First-principles data

crystal; system; method; remark; result
insertion SiH(CH₃)₃(g) + SiF₂(g) → CH₃Si(CH₃)₂SiHF₂(g); -; transition-state theory with Eckart tunneling on PBE0-D3(BJ)//ωB97X-D3(BJ); "the same calculation in ωB97M-V missed its lab check on rates; may be far slower at low pressure"; "log10 k_HPL at 100 °C (k in cm³/molecule/s) -24.3; log10 k_HPL at 200 °C (k in cm³/molecule/s) -22.2; log10 k_HPL at 300 °C (k in cm³/molecule/s) -20.7; log10 k_HPL at 400 °C (k in cm³/molecule/s) -19.7"
fcc Ir Σ5(001) twist GB with Si solute; substituting for Ir, 2.71 solute atoms per nm²; PBEsol + Landauer transport; "the same calculation in r2SCAN missed its lab check on pure metals' clean boundaries; may not be converged"; "solute contribution to the specific grain boundary resistance 0.057 fΩ m²; area-normalized resistance 0.658 fΩ m²; average reflection probability R 57.3 %; areal Landauer conductance 0.8710 ×10¹⁵ S/m²"
aluminum in place of an tungsten atom in amorphous W₂N; mean over sites; DFT-r2SCAN; "not checked against measurements; a learned potential made the glass; sites were chosen for an easy hop of the host's atom"; binding energy of the solute–V_W pair at neighbouring sites (positive = bound) -0.05 eV
hydroxylated α-Al2O3(1-102), with 4.1 terminal OH and 4.1 bridging OH per nm², after adsorbing 4.9 HCl per nm²; 1.22 nm² cell; r²SCAN+rVV10; "from a provisional projection; the starting surface has a lower form"; "avg. ICOHP (O–Al back bonds, intact), before modification, surface O binding 1 added H -5.54 eV; avg. ICOHP (O–Al back bonds, intact), after modification, surface O bound to 1 added H -4.06 eV"
CoSi₂(111) (clean, Si-Co-Si termination); etch step CF4(g) → CF3 (on 1 Co) + F (on 1 Si) (CF4 breaking its C-F bond), 1.10 nm² cell; rev-vdW-DF2//r²SCAN+rVV10; not checked against measurements; "binding energy of the reactant on the surface before reaction (negative if bound) -0.13 eV; energy change from the separated reactants to the product -1.04 eV; ΔE_rxn for the same dissociation from isolated reactants to the lowest-energy product located (not necessarily the bonding shown in the equation) -1.31 eV"
clean hexagonal La₂O₃(0001); "Si atom (in H2ISi; bonded to 2 H and I, and to O of the surface) of reacted SiH2I2 (split into H2ISi (on La and O) and I (on La)), coverage 0.83 per nm²"; r²SCAN ΔSCF on r²SCAN+rVV10 geometries; "not checked against measurements; other products may be lower"; Si 2p3/2 initial-state CLS (vs. Si bonded to 2 H and 2 I in gas-phase SiH₂I₂) -0.92 eV
Sn atom dissolved interstitially in amorphous Ta₂O₅; mean over cells' lowest sites; PBEsol on r²SCAN geometries; "not checked against measurements; a learned potential made the glass"; (+4/+2) level relative to the valence band maximum 1.27 eV
bare tetragonal SrTiO3(001), TiO2-ended; ordered monolayer of the phosphonic acid C8H19O3P (R-PO(OH)2 → RPO3H* + H*, R = octyl, H* on a surface anion); optB88-vdW on rev-vdW-DF2 geometries; "not checked against measurements; a small difference, which magnifies errors; at one density or more, a proton has passed between the heads, so the equation gives their average form"; reaction energy per additional molecule as coverage goes from 3.30 to 4.95 nm⁻² (negative if favourable) -2.2 eV
gas-phase reaction of InCl₃ with (CH₃)₃CNH₂ to form In((CH₃)₃CNH)Cl₂ by proton transfer and HCl elimination; -; PBE0-D3(BJ)//ωB97X-D3(BJ); -; ΔH_rxn at 298 K 83.1 kJ/mol
Ti atom dissolved interstitially in amorphous Al₂O₃; charge +3, mean over cells; DD-PBE0 on r²SCAN geometries; "not checked against measurements; a learned potential made the glass; a lower path may be missing"; activation barrier for moving 10 Å from the ground-state site 4.16 eV
amorphous In-Zn oxide (In:Zn = 5:1); "O atom (bonded to 2 In and 2 Zn; 3.92 Å from the defect) at an O vacancy (charge +2; the missing O was bonded to 4 In; nearest metals In at 1.8 Å, In at 2.4 Å, In at 2.9 Å, In at 3.0 Å and Zn at 3.2 Å)"; LAK on r²SCAN geometries; "such values missed their lab check; a learned potential made the glass"; ¹⁷O quadrupole coupling C_Q (eQV_zz/h) 2.55 MHz
In-Zn-O in the amorphous phase (In:Zn at. ratio 1:1); O atom (bonded to 2 In and 2 Zn at 1.94 to 2.31 Å), defect-free, quenched sample 6; LAK on r²SCAN geometries; "such values missed their lab check; a learned potential made the glass"; ¹⁷O quadrupole coupling C_Q (eQV_zz/h) 3.10 MHz